Simulation summary

about 10 Å of melt-quenched Ti2ON sandwiched between fcc Rh(111) contacts, lowest-energy of 3 small samples, listed bottom to top, close-packed rows parallel, both leads aligned / r2SCAN meta-GGA (remark: this method missed its lab check; a learned potential made the glass) / rigid work of separation (at the weakest rigid cut): 3.46 J/m² / relaxed work of separation (at the weakest rigid cut): 3.27 J/m² / rigid work of separation (between the lower Rh and the Ti2ON): 5.76 J/m² / rigid work of separation (between the Ti2ON and the upper Rh): 5.02 J/m²
titanium(IV) oxide (P42/mnm, no. 136), cleavage on the (101) plane, rutile phase, oxygen termination on both faces, cut through a 0.97 Å interlayer gap / r2SCAN meta-GGA (remark: not checked against measurements) / rigid work of separation (both faces together, unrelaxed): 3.94 J/m² / peak traction (in rigid separation): 33.7 GPa / opening at the peak traction: 0.41 Å / rigid work of separation per broken bond: 1.55 eV
hafnium disilicide (Cmcm, no. 63), cleavage on the (110) plane, C49, cell axes c < a < b, cleavage between planes separated by 0.70 Å, Si exposed on each surface / RPBE on rescaled r²SCAN geometries (remark: not checked against measurements; may be of another magnetic state) / rigid work of separation (both faces together, unrelaxed): 3.55 J/m² / peak traction (in rigid separation, estimated at r2SCAN's peak opening): 23.3 GPa